Calculated properties

| Crystal | Symmetry | Theory | Enthalpy of formation [eV per atom] |
|---|---|---|---|
| Hf2Ta3Nb2C7 | I4mm, #107 | DFT-PBEsol | -0.8 |